Computed values

Ta2VOs (Fm-3m), neutral Ta vacancy (Vac_Ta), 32-atom supercell, referenced to the pure elements; PBE; formation energy: 4.41 eV
Cd4SSeTe2 (R3m), neutral S-on-Se antisite, 32-atom cell, from the pure elements; PW91 (remark: doubtful: it includes the strain energy of another functional's geometry); formation energy: 0.05 eV